Within DFT-r2SCAN, BaAu2Zn3 (C2/m) is found to have an atomic volume of 21.8 A^3/atom.

Within r²SCAN+rVV10, Sc6Sn2O (Fm-3m) is found to have a net magnetic moment μ of 0.50 μ_B/atom.